Calculated properties

* OH-terminated amorphous Ta2O5 (4.7 OH nm⁻²), etch step HF(g) → F (on 1 Ta) + H (on 1 OH) (HF splitting its H-F bond, starting over Ta and O), in-plane cell area of 1.27 nm²: r2SCAN+rVV10 (remark: one patch of a glass that a learned potential made; the surface is metastable, as it has a lower form) ZPE correction to the activation energy from the adsorbed state 0.01 eV, zero-point energy correction to the TS energy with respect to the isolated reactants 0.07 eV, zero-point contribution to the adsorption energy of the reactant 0.07 eV, ZPE(product) − ZPE(separated reactants) 0.14 eV
* bare zinc-blende ZnS(110), etch step *Zn + *SH + HBr(g) → *Zn-Br + H2S(g) (HBr turning SH into H2S; once the site has reacted with 1 HBr), 1.22 nm² cell: r2SCAN+rVV10 (remark: the saddle may be that of another motion) zero-point correction to the activation barrier from the adsorbed state 0.05 eV, ZPE correction to the transition-state energy (vs. separated reactants) 0.06 eV
* clean InP(110), reaction GaCl3(g) → GaCl2* + Cl* (dissociative adsorption; GaCl2 goes to the P atom and Cl to the In atom) at two bonded surface atoms (bare In and bare P), 1.47 nm² cell: r2SCAN+rVV10 zero-point energy correction to the activation energy from the adsorbed state -0.01 eV, ZPE correction to the transition state energy, referenced to the separated reactants 0.01 eV, ZPE contribution to the adsorption energy of the precursor state before reaction 0.03 eV, ZPE contribution to the overall reaction energy, from the separated reactants to the product 0.02 eV
* α-cristobalite SiO2 cut along the (101) plane and hydroxylated to 4.9 Q³ Si–OH groups per nm², etch step (*O)3SiF + HF(g) + H2O(g) → (*O)2SiF2 + *OH + H2O(g) (HF breaking the Si-O back bond, with H2O as the proton's relay; biaxially strained by -2%), in-plane cell area of 1.57 nm²: r2SCAN+rVV10 ZPE correction to the activation energy from the adsorbed state -0.04 eV, zero-point energy correction to the TS energy with respect to the isolated reactants 0.15 eV, zero-point vibrational energy (ZPVE) correction to the coadsorption energy of the two unreacted molecules 0.18 eV, zero-point energy correction to the reaction energy from separated reactants to separated products 0.10 eV
* Si(100) 2×1 with both atoms of every dimer bearing one Cl, etch step (*Ge)SiCl3 + *Si-Cl → *Ge-*Si + SiCl4(g), where the two that stay were already bonded before the step (SiCl4 leaving, with a neighbour's Cl; once the site has reacted with 2 Cl2; Ge in place of two of the site's Si neighbours), cell area 1.18 nm²: r2SCAN+rVV10 (remark: includes the strain of a crowded layer) ZPE correction to the activation energy -0.03 eV, ΔZPE for the step to the separated products -0.03 eV
* clean AlAs(001) in its c(4×4)-β reconstruction, reaction AsH3(g) → AsH2* + H* (dissociative adsorption) at the two atoms of one dimer (bare As and bare As), site on the central dimer of its block, 1.28 nm² cell: r2SCAN+rVV10 zero-point energy correction to the activation barrier from the adsorbed state -0.06 eV, ZPE correction to the TS energy (relative to separated reactants) -0.04 eV, zero-point vibrational energy (ZPVE) correction to the adsorption energy prior to reaction 0.03 eV
* amorphous Si3N4 with 4.3 F and 4.3 NH per nm², etch step (*N)2SiF2 + Cl(g) → (*N)SiClF2 + *N• (Cl• breaking the Si-N back bond, from the Si side; once the site has reacted with 1 HF), at a site where one Si atom starts bonded to F at 1.58, F at 1.58, N at 1.73, N at 1.74 Å, 1.16 nm² cell: r2SCAN+rVV10 (remark: one patch of a glass that a learned potential made; one site of one small amorphous model; the saddle covers only a later part of the step; the surface is metastable, as it has a lower form) zero-point correction to the activation barrier from the adsorbed state -0.02 eV
* (110)-oriented germanium in which every top surface atom carries one H atom, etch step (*Ge)(*GeH)2GeCl + HCl(g) → (*GeH)2GeCl2 + *GeH (HCl breaking the Ge-Ge back bond), in-plane cell area of 1.36 nm²: r2SCAN+rVV10 ZPE correction to the activation energy from the adsorbed state -0.04 eV, zero-point energy correction to the TS energy with respect to the isolated reactants -0.01 eV, zero-point contribution to the adsorption energy of the reactant 0.03 eV, ZPE(product) − ZPE(separated reactants) 0.04 eV
* hydroxylated m-HfO2(-111) (2.3 terminal OH nm⁻², 2.3 bridging OH nm⁻²), reaction O-H* + O-Zr(OH)3* → (O)2Zr(OH)2* + H2O (condensation; following O-H* + ZrCl4 → O-ZrCl3* + HCl and then O-ZrCl3* + H2O → O-ZrCl2(OH)* + HCl and then O-ZrCl2(OH)* + H2O → O-ZrCl(OH)2* + HCl and then O-ZrCl(OH)2* + H2O → O-Zr(OH)3* + HCl; the grafted Zr is bonded to two O and one OH of the surface), surface supercell of 1.31 nm²: r2SCAN+rVV10 zero-point energy correction to the activation energy -0.06 eV, zero-point vibrational contribution to the energy of reaction to the separated products -0.05 eV
* Si0.5Ge0.5(100)-(2×1), with one Cl on each dimer atom, etch step (*Si)SiCl3 → *SiCl + SiCl2(g) (SiCl2 leaving; once the site has reacted with 2 Cl2), at the Si that starts bonded to Cl at 2.05, Cl at 2.05, Cl at 2.06 and Si at 2.46 Å, whose 2.06 Å bond breaks, whose 2.46 Å bond breaks, 1.22 nm² cell: r2SCAN+rVV10 (remark: includes the strain of a crowded layer; one random arrangement of the alloy) ZPE correction to the activation barrier -0.03 eV
* otherwise H-covered Ge(001)-2×1, reaction SiHCl3(g) → SiCl3* + H* (dissociative adsorption; SiCl3 goes to the Sn atom and H to the Ge atom) at the two atoms of one dimer (bare Ge and bare Sn), 2.56 nm² cell: r2SCAN+rVV10 zero-point energy correction to the activation energy from the adsorbed state -0.06 eV, ZPE correction to the transition state energy, referenced to the separated reactants -0.06 eV, ZPE contribution to the adsorption energy of the precursor state before reaction 0.01 eV, ZPE contribution to the overall reaction energy, from the separated reactants to the product -0.01 eV
* a-Al2O3 with an areal fluorine density of 7.2×10¹⁴ cm⁻², ligand transfer F* + Zn(CH3)2 → CH3* + ZnF(CH3), which hands CH3 to a top Al atom (originally bonded to 2 O and 2 F), cell area 1.11 nm²: r2SCAN+rVV10 (remark: one patch of a glass that a learned potential made; the surface is metastable, as it has a lower form) zero-point correction to the activation barrier from the adsorbed state 0.00 eV, ZPE correction to the transition-state energy (vs. separated reactants) 0.03 eV, zero-point energy contribution to the adsorption energy prior to reaction 0.03 eV, zero-point energy correction to the reaction energy, from separated reactants to separated products 0.01 eV
* 4H-SiC(0001), with one H on each top Si atom, etch step (*C)3Si• + PF5(g) → (*C)3SiF + PF4(g) (the dangling bond taking F from PF5), 0.98 nm² cell: r2SCAN+rVV10 (remark: on the hexagonally stacked one of this polytype's two terraces) ZPE correction to the activation energy from the adsorbed state -0.06 eV, zero-point energy correction to the TS energy with respect to the isolated reactants -0.06 eV, zero-point contribution to the adsorption energy of the reactant 0 eV, zero-point energy correction to the reaction energy from separated reactants to separated products -0.04 eV
* bare InAs(110), reaction Ti(NMe2)4 → Ti(NMe2)3* + NMe2* (dissociative adsorption), 1.57 nm² cell: r2SCAN+rVV10 (remark: the saddle covers only a later part of the step) zero-point energy correction to the activation energy from the adsorbed state 0.00 eV, ZPE correction to the transition state energy, referenced to the separated reactants 0.02 eV
* sixfold-coordinated site on ScF3(100), ligand transfer F* + SiCl2(CH3)2 → Cl* + SiFCl(CH3)2, which hands Cl to a top Sc atom (originally bonded to 6 F), cell area 1.62 nm²: r2SCAN+rVV10 (remark: other bonds change too; the saddle covers only part of the step) zero-point correction to the activation barrier from the adsorbed state 0.00 eV, ZPE correction to the transition-state energy (vs. separated reactants) 0.04 eV
* clean GaN (10-10) facet, reaction NH3(g) → NH2* + H* (dissociative adsorption; NH2 goes to the B atom and H to the N atom) at two bonded surface atoms (bare B and bare N), surface supercell of 1.32 nm²: r2SCAN+rVV10 (remark: the adsorbed state is at another site) zero-point energy correction to the activation energy from the adsorbed state -0.14 eV, ZPE contribution to the adsorption energy of the precursor state before reaction 0.12 eV
* (110) face of alpha-PdCl2, ligand transfer Cl* + Hacac → acac* + HCl, which hands acac to a top Pd atom (originally bonded to 4 Cl), cell area 1.55 nm²: r2SCAN+rVV10 (remark: the saddle may be that of another motion) zero-point correction to the activation barrier from the adsorbed state -0.14 eV, ZPE correction to the transition-state energy (vs. separated reactants) -0.14 eV
* W(110)-(2×1)-O surface (0.5 ML, threefold hollow sites), reaction NH3 → NH2* + H* (dissociative adsorption), surface supercell of 1.13 nm²: r2SCAN+rVV10 zero-point energy correction to the activation energy from the adsorbed state -0.19 eV, ZPE correction to the transition state energy, referenced to the separated reactants -0.06 eV, ZPE contribution to the adsorption energy of the precursor state before reaction 0.13 eV, ZPE contribution to the overall reaction energy, from the separated reactants to the product -0.01 eV
* bare Pt(111) surface, reaction NMe2* → MeN=CH2* + H* (ligand's decomposition on a metal; following HNMe2 → NMe2* + H), surface supercell of 1.07 nm²: r2SCAN+rVV10 (remark: its electronic state is in doubt) zero-point energy correction to the activation energy -0.13 eV, zero-point energy correction to the reaction energy -0.06 eV
* (100) face of β-ZrF4, ligand transfer F* + TiCl4 → Cl* + TiFCl3, which hands Cl to a top Zr atom (originally bonded to 6 F; already with 2 Cl in place of as many F), cell area 1.54 nm²: r2SCAN+rVV10 (remark: other bonds change too; the saddle may be that of another motion) zero-point correction to the activation barrier from the adsorbed state -0.01 eV, ZPE correction to the transition-state energy (vs. separated reactants) 0.03 eV
* bare TiC(100), etch step SF6(g) → 2 F (each on 1 Ti) + SF4 (on 1 Ti), where the SF4 is held only through its F, with no bond from its S to the surface (SF6 breaking its S-F bond), 1.21 nm² cell: r2SCAN+rVV10 zero-point correction to the activation barrier from the adsorbed state -0.12 eV, ZPE correction to the transition-state energy (vs. separated reactants) -0.12 eV, zero-point energy contribution to the adsorption energy prior to reaction 0 eV, ZPE(product) − ZPE(separated reactants) -0.14 eV
* bare Cu(111) surface, reaction Co(C5H5)(CO)* → Co(C5H5)* + CO* (further dissociation; following CoCp(CO)2 → Co(C5H5)(CO)* + CO*; the grafted Co is bonded to three Cu of the surface), surface supercell of 0.88 nm²: r2SCAN+rVV10 zero-point energy correction to the activation energy -0.05 eV, zero-point energy correction to the reaction energy -0.05 eV
* clean Si0.75Ge0.25(001)-2×1, strained to the lattice of Si (−1.0%), reaction Ga (adatom) + Si (top layer) → Ga (top layer) + Si (adatom) (an adatom's exchange into the top layer), 2.36 nm² cell: r2SCAN+rVV10 (remark: a bare dimer is flat rather than buckled in some state; one random arrangement of the alloy) zero-point energy correction to the activation energy -0.02 eV, zero-point energy correction to the reaction energy 0.00 eV
* non-crystalline Si2N2O with functional groups at areal densities of 1.7 nm⁻² (NH2), 3.4 nm⁻² (OH) and 3.4 nm⁻² (NH), etch step (*N)(*O)2Si(NH2) + HF(g) + HF(g) → (*N)(*O)SiF(NH2) + *OH + HF(g) (HF breaking the Si-O back bond, with a second HF as the proton's relay), Si site with initial bond lengths Si-O 1.63, 1.64 Å and Si-N 1.71, 1.72 Å, breaking the 1.63 Å bond, 1.18 nm² cell: r2SCAN+rVV10 (remark: one patch of a glass that a learned potential made; one site of one small amorphous model; the surface is metastable, as it has a lower form) ZPE correction to the activation energy from the adsorbed state 0.05 eV, zero-point energy correction to the TS energy with respect to the isolated reactants 0.21 eV, zero-point vibrational energy (ZPVE) correction to the coadsorption energy of the two unreacted molecules 0.16 eV
* H-covered (0001) surface of GaN, reaction B(C2H5)3(g) + H* → B(C2H5)2* + C2H6(g) (exchange with a surface group; the molecule's C atom bonds to the surface group's H atom, and the rest of the molecule stays on the surface) at a surface Ga atom, θ_H = 0.75 ML, cell area 1.05 nm²: r2SCAN+rVV10 zero-point energy correction to the activation energy from the adsorbed state 0.03 eV, ZPE correction to the transition state energy, referenced to the separated reactants 0.02 eV, ZPE contribution to the adsorption energy of the precursor state before reaction -0.01 eV, zero-point energy correction to the reaction energy from the separated reactants to the separated products 0.04 eV
* bare (100) facet of NiO, etch step CH3F(g) → CH3 (on 1 Ni) + F (on 1 Ni) (CH3F breaking its C-F bond), cell area 1.38 nm²: r2SCAN+rVV10 (remark: no Hubbard U) zero-point correction to the activation barrier from the adsorbed state -0.17 eV, ZPE correction to the transition-state energy (vs. separated reactants) -0.12 eV, zero-point energy contribution to the adsorption energy prior to reaction 0.05 eV, ZPE(product) − ZPE(separated reactants) -0.05 eV
* bare TiN(100), reaction MgCp2 → Mg(C5H5)* + C5H5* (dissociative adsorption), 1.16 nm² cell: r2SCAN+rVV10 (remark: a structure isn't fully relaxed; the saddle covers only a later part of the step; the saddle may be that of another motion) ZPE(TS) − ZPE(initial state of the path) -0.02 eV, ZPE correction to the transition state energy, referenced to the separated reactants -0.05 eV